Calculated properties

Crystal & Symmetry & Case & Functional & Remark & Result \\
\hline
beta-Si$_3$N$_4$ & P6$_3$/m, #176 & substitutional Na on the Si site, charge -3 & GGA-PBEsol & its small supercell probably lowers the symmetry & distance between Na and its 2 nearest N neighbours 2.05 Å; force constant k of the Na–N stretch (2 nearest N atoms) 8.2 eV/Å²; Na–N distance (3rd nearest N atom) 2.07 Å; Na–N bond-stretching force constant k (3rd closest N atom) 7.6 eV/Å²; separation between sodium and its 4th closest neighboring nitrogen atom 2.09 Å; k$_{stretch}$(Na–N) for the 4th nearest N 7.1 eV/Å² \\
wurtzite AlN & - & Na interstitial, charge +1 & HSE & - & distance between Na and its 3 nearest N neighbours 2.09 Å; force constant k of the Na–N stretch (3 nearest N atoms) 6.8 eV/Å²; distance between Na and its 3 nearest Al neighbours 2.19 Å; force constant k of the Na–Al stretch (3 nearest Al atoms) 8.0 eV/Å²; d(Na–N) for the 4th–6th nearest N atoms 2.30 Å; bond-stretching force constant k between Na and its 4th through 6th closest N atoms 1.9 eV/Å² \\